DFT results

crystal & symmetry & method & remark & mixing energy relative to BiSCl and BiSeCl in the Pnma structure [meV per atom] \\
\hline
orthorhombic Bi$_{2}$SeSCl$_{2}$ & Pmc2$_{1}$ & PET-OMat-S+D3(BJ) (machine-learned potential) & doubtful: the cell and its end members may not have kept one structure & 6.862 \\